Calculated properties

crystal & space group & method & remark & result \\
\hline
Ti$_2$CrSi$_6$ & C222 & PBEsol & - & calculated energy gap 0.0 eV \\
strontium aluminum niobate & P4/mmm & HLE17 & doubtful & harmonic mean of the directional hole effective masses 1.446 mₑ \\